Calculated properties

FePtNi₆ (Cmcm), under biaxial strain of -0.75% in the (010) plane | EAM (force field) | energy relative to the unstrained structure: 1.336 meV per atom | average in-plane stress (tensile positive): -2.580 GPa
Sn₂SeTe (P4/mmm), biaxially strained by +2.25% in the (100) plane, cell otherwise fixed | LDA | energy relative to the unstrained structure: 10.84 meV per atom | average in-plane stress (tensile positive): 2.627 GPa
WTiMoS₆, freestanding sheet, -1% in-plane uniaxial strain perpendicular to the shortest lattice vector | GFN1-xTB (tight binding) | energy relative to the unstrained structure: 0.530 meV per atom | in-plane uniaxial stress (+ tensile, − compressive): -0.734 N/m
Sn₃Ge₆Si (R3m), under biaxial strain of -0.5% in the (0001) plane | GFN1-xTB (tight binding) | energy relative to the unstrained structure: 0.488 meV per atom | average in-plane stress (tensile positive): -0.571 GPa
CsRbCd₂F₆ (Fm3̄m), [111] axis strained uniaxially by -2% | PW91 | energy relative to the unstrained structure: 1.346 meV per atom | uniaxial stress σ (positive in tension): -1.150 GPa
zircon-type ScPO4 (I41/amd), -0.75% uniaxial strain along [110] | PBEsol | energy relative to the unstrained structure: 0.219 meV per atom | uniaxial stress σ (positive in tension): -0.847 GPa
cubic perovskite CsCaCl3 (Pm-3m), -3% biaxial strain in the (110) plane | PBE | energy relative to the unstrained structure: 8.911 meV per atom | average in-plane stress (tensile positive): -1.535 GPa
PtNi₃Si₄ (Pm), [100]–[010] shear strain: +1.12% | SevenNet-l3i5 (machine-learned potential) | energy relative to the unstrained structure: 0.384 meV per atom | shear stress: 0.847 GPa